Computed values

Ba3InRhO6 (space group R-3c), holes by HSE06 with spin–orbit coupling => Seebeck coefficient at 600 K (doping 1e+18 per cm³) 785 μV/K, Seebeck coefficient at 600 K (doping 1e+19 per cm³) 587 μV/K, Seebeck coefficient at 600 K (doping 1e+20 per cm³) 388 μV/K, Seebeck coefficient at 600 K (doping 1e+21 per cm³) 188 μV/K
InO8P2Y (space group I-4m2, no. 119), free carriers (electrons) by HSE06 with spin–orbit coupling => Seebeck coefficient at 600 K (doping 1e+18 per cm³) -504 μV/K, Seebeck coefficient at 600 K (doping 1e+19 per cm³) -308 μV/K, Seebeck coefficient at 600 K (doping 1e+20 per cm³) -133 μV/K
alumotantite (AlO4Ta), valence-band holes by HSE06 with spin–orbit coupling => Seebeck coefficient at 600 K (doping 1e+18 per cm³) 753 μV/K, Seebeck coefficient at 600 K (doping 1e+19 per cm³) 554 μV/K, Seebeck coefficient at 600 K (doping 1e+20 per cm³) 357 μV/K, Seebeck coefficient at 600 K (doping 1e+21 per cm³) 170 μV/K
In2Li2S6Si (space group Cc, no. 9), free carriers (electrons) by HSE06 with spin–orbit coupling => Seebeck coefficient at 600 K (doping 1e+18 per cm³) -468 μV/K, Seebeck coefficient at 600 K (doping 1e+19 per cm³) -274 μV/K, Seebeck coefficient at 600 K (doping 1e+20 per cm³) -110 μV/K